Simulation summary

tetragonal BaAgOH (space group P4/nmm) | MACE-MPA-0 (machine-learned potential) (remark: without LO-TO splitting) | maximum zone-center phonon frequency (no LO-TO splitting): 848 cm⁻¹
hexagonal Sn₂Sc₆As (space group P-62m) | PET-MAD-S 1.6 (machine-learned potential) (remark: without LO-TO splitting) | maximum zone-center phonon frequency (no LO-TO splitting): 252 cm⁻¹
MgY2Ni9 (space group R3m) | SevenNet-0 (machine-learned potential) (remark: without LO-TO splitting) | maximum zone-center phonon frequency (no LO-TO splitting): 312 cm⁻¹
monoclinic In₂Au₄Ba₃ (space group C2/m) | PET-OMAD-S (machine-learned potential) (remark: without LO-TO splitting) | maximum zone-center phonon frequency (no LO-TO splitting): 137 cm⁻¹